{"compound": "Al6As5P", "space_group": "P3m1", "system": "neutral aluminum vacancy (VAl) (site 6 of 6), 48-atom host supercell", "method": "DFT-PBEsol", "maximum atom-resolved spin moment [Bohr magnetons]": 0.207}
{"compound": "Ge2HfO8Ti", "space_group": "Pm", "method": "DFT-PBEsol", "density [g/cm3]": 4.054, "⟨dNN⟩ [Å]": 1.825, "lattice parameter along the a axis [Å]": 6.040, "b lattice parameter [Å]": 3.785, "c-axis lattice parameter [Å]": 8.950, "interaxial angle β in the conventional cell [deg]": 90.04}
{"compound": "KLaO3Pd", "space_group": "C2/m", "method": "PBE0@PBE", "theoretical minimum direct band gap [eV]": 3.235}
{"compound": "B2 iron rhodium(110) slab", "system": "10.6 Å slab", "method": "DFT-PBEsol", "D(E) averaged from about 0.2 eV below to about 0.2 eV above EF [states/eV per atom]": 0.902, "spin polarization P close to the Fermi level [%]": -65.43, "maximum atom-resolved spin moment [Bohr magnetons]": 3.223}